Q: What does r2SCAN shifted to the HSE06 gap give for Tl₂NpW₃O₁₂ (#166)?
A: The refractive index in the long-wavelength limit is 2.22, the high-frequency dielectric constant ε_∞ is 4.92, the refractive index n (λ = 589 nm) is 2.34, the long-wavelength birefringence is 0.091, the birefringence at 589 nm is 0.141 and the direct absorption edge (α = 1 μm⁻¹) is 2.59 eV.

Q: What does DFT-r2SCAN give for Au-197 Moessbauer spectrometry of CaAu₂Al₅ (#71)?
A: The quadrupole splitting (QS) at the Au site is -0.66 mm/s, the V_zz at the Au nucleus is -5.80 ×10²¹ V/m² and the gold electric field gradient (EFG) asymmetry parameter is 0.69.

Q: What does r2SCAN+U give for Fr₂EuF₄ (#139)?
A: The Curie temp. is 1.4 K, the mean-field estimate of the ordering temperature is 2.6 K, the asymptotic Curie temperature is 2.6 K, the magnon band width is 0.37 meV, the stiffness constant D in the magnon dispersion E = Dq² is 0.42 meV Å² and the A_exch is 0.01 pJ/m.

Q: What does r2SCAN with HSE06 band edges give for a substitutional Re impurity at the Ta site in B-tantalum pentoxide (#15) (in the growth that favours it most)?
A: The E_form at the VBM (q = -4) is 17.55 eV.

Q: What does r2SCAN with HSE06 band edges give for a Ge-on-Mg antisite defect in magnesium orthogermanate (Mg₂GeO₄) (#74) (site 4c at 0.25 0.25 0.25, in the growth that favours it most) (remark: further charges may be stable)?
A: The formation energy ΔE_f with the Fermi level at the center of the bandgap is -1.13 eV.

Task: estimate the r2SCAN with HSE06 band edges result for a substitutional Cr impurity at the Mg site in AgMgAsO₄ (#82) (in equilibrium with the phases into which the crystal would decompose) (remark: further charges may be stable).
Answer: E_form at the VBM (q = +2) -0.85 eV and E_form at the VBM (q = +1) -0.08 eV

Task: estimate the r2SCAN with spin–orbit coupling result for V₂CrNiIr₂Al₂ (#115).
Answer: magnetocrystalline anisotropy constant -0.20 MJ/m³ and E_MAE -0.032 meV per magnetic atom

Q: What does r2SCAN with spin–orbit coupling give for Mn₂CoGaC (#123)?
A: The m_orb(Mn) for M ∥ c is 0.012 μB, the m_orb(Ga) for M ∥ c is -0.002 μB, the local orbital moment on Mn for spin quantisation along the a axis is 0.014 μB and the local orbital moment on Ga for spin quantisation along the a axis is -0.002 μB.

Q: What does DFT-r2SCAN give for Ir-193 Moessbauer spectrometry of La₃Ir₂Zn₄ (#12)?
A: The quadrupole splitting (QS) at the Ir site is 4.90 mm/s, the V_zz at the Ir nucleus is 27.8 ×10²¹ V/m² and the iridium electric field gradient (EFG) asymmetry parameter is 0.97.

Task: estimate the DFT-r2SCAN result for cubic Laves phase ThOs₂.
Answer: lowest plasmon energy 9.73 eV

Task: estimate the r2SCAN with spin–orbit coupling result for free holes in silver tetrachloroaurate (AgAuCl₄) (#15) (remark: The undoped crystal's own electrons and holes change the coefficient by 10 μV/K or more up to 10¹⁸ per cm³ at 600 K and up to 10¹⁹ at 900 K, and the second set's often at heavier doping and lower temperature too. Those values, of which some even have their sign reversed, hang on the gap, and on giving electrons and holes the same relaxation time. r2SCAN usually makes a gap too narrow. HSE06 gives these bands a gap of 1.83 eV).
Answer: thermopower at 900 K for a doping level of 1e+18 cm⁻³ -141 uV/K

Q: What does r2SCAN+rVV10 give for Au(001)/Pt₂Si(101)?
A: The contact angle θ is 53 deg.

Q: What does r2SCAN with spin–orbit coupling give for inverse trirutile Cr₂MoO₆?
A: The magnetocrystalline anisotropy constant is -0.16 MJ/m³ and the E_MAE is -0.047 meV per magnetic atom.

Q: What does r2SCAN with spin–orbit coupling give for Y₂CoRuZn (#44)?
A: The magnetocrystalline anisotropy constant is 0.029 MJ/m³ and the E_MAE is 0.018 meV per magnetic atom.

Q: What does r2SCAN with spin–orbit coupling give for Zr2Co2Ag (P4/mbm)?
A: The m_orb(Zr) for M ∥ c is 0.004 μB and the local orbital moment on Zr for spin quantisation along the a axis is -0.002 μB.

Task: estimate the r2SCAN+rVV10 result for ordered Na₀.₅Li₀.₅PbBr₃ (#146).
Answer: rms thermal displacement of Na atoms parallel to c at 298 K 0.176 Å, root mean square atomic displacement (Na, ⊥ c, 298 K) 0.174 Å, rms thermal displacement of Li atoms parallel to c at 298 K 0.214 Å, root mean square atomic displacement (Li, ⊥ c, 298 K) 0.210 Å, rms thermal displacement of Pb atoms parallel to c at 298 K 0.170 Å and root mean square atomic displacement (Pb, ⊥ c, 298 K) 0.166 Å

Task: estimate the DFT-r2SCAN result for La2Ir2Ge (C2/c).
Answer: Ir quadrupolar coupling magnitude 762 MHz, highest nuclear quadrupole resonance frequency of iridium 413 MHz and germanium electric field gradient (EFG) asymmetry parameter 0.19

Task: estimate the DFT-r2SCAN result for Cu₂(PO₄)F (#15) (at 300 K).
Answer: heat-capacity-weighted mean anharmonic linewidth relative to frequency (%) 5.1

Task: estimate the r2SCAN+rVV10 with HSE06 band edges result for a cubic PbSe(100)/tetragonal AlInP₂(100) [zincblende (110)] stack (remark: this method missed its lab check).
Answer: conduction band offset ΔE_c (positive if lower in AlInP₂) -1.33 eV

Task: estimate the r2SCAN+rVV10 result for perovskite Ti₃AlN(100) on a TaN(112̄0) (P6̄2m) substrate.
Answer: V_CPD -1.24 eV

Task: estimate the DFT-r2SCAN result for La3Mg3Ir2Au (P-62m).
Answer: lanthanum electric field gradient (EFG) asymmetry parameter 0.06

Task: estimate the DFT-r2SCAN result for Y₂CoPt₄Ge₃ (#115).
Answer: V_zz at the Co nucleus -1.05 ×10²¹ V/m², Co quadrupolar coupling magnitude 10.7 MHz and highest nuclear quadrupole resonance frequency of cobalt 2.29 MHz

Task: estimate the r2SCAN+rVV10 result for Y2AuTe (Cmcm).
Answer: V_zz at the Au nucleus 16.3 ×10²¹ V/m², gold electric field gradient (EFG) asymmetry parameter 0.57, Au quadrupolar coupling magnitude 215 MHz and highest nuclear quadrupole resonance frequency of gold 113 MHz

Task: estimate the r2SCAN+rVV10 result for SrCl₂·6H₂O (#150).
Answer: root-mean-square displacement of Sr along one axis at 298 K 0.120 Å, root-mean-square displacement of O along one axis at 298 K 0.155 Å, root-mean-square displacement of H along one axis at 298 K 0.208 Å and root-mean-square displacement of Cl along one axis at 298 K 0.154 Å

Q: What does r2SCAN with spin–orbit coupling give for free holes in Ba₂Mg₃F₁₀ (#12) (remark: The holes are so heavy that they may hop rather than move in bands, which the calculation assumes)?
A: The maximum PF/τ at 600 K is 3.2 ×10¹⁰ W/(m K² s) and the maximum PF/τ at 900 K is 3.6 ×10¹⁰ W/(m K² s).

Task: estimate the DFT-r2SCAN result for Zr₂Cr₃Si (#63).
Answer: asymptotic Curie temperature -923 K

Q: What does DFT-HSE06 give for Ra₂ScCmO₆ (#225)?
A: The theoretical E_gap is 0.13 eV.

Q: What does DFT-r2SCAN give for LaRhAs (I41md)?
A: The root-mean-square displacement of La along one axis at 298 K is 0.095 Å, the root-mean-square displacement of Rh along one axis at 298 K is 0.098 Å and the root-mean-square displacement of As along one axis at 298 K is 0.091 Å.

Q: What does r2SCAN with spin–orbit coupling give for NiCu (#51)?
A: The E_MAE is 0.018 meV per magnetic atom.

Task: estimate the r2SCAN+rVV10 result for GeTeSe (#1).
Answer: Ge a-axis RMS displacement at 298 K 0.112 Å, r.m.s. amplitude of vibration of germanium parallel to the b axis at 298 K 0.120 Å, rms thermal displacement of Ge atoms parallel to c at 298 K 0.139 Å, Te a-axis RMS displacement at 298 K 0.130 Å, r.m.s. amplitude of vibration of tellurium parallel to the b axis at 298 K 0.140 Å and rms thermal displacement of Te atoms parallel to c at 298 K 0.136 Å

Task: estimate the GW (G0W0@r2SCAN) result for ordered Sr₀.₅Ca₀.₅AgP (#164).
Answer: theoretical smallest direct band-gap energy E_g,dir 0.97 eV, theoretical SOC-corrected band gap 0.95 eV and theoretical min. direct gap (incl. SOC) 0.95 eV

Task: estimate the GW (G0W0@r2SCAN) result for Ag2InAlO4 (P-3m1).
Answer: theoretical E_gap 2.40 eV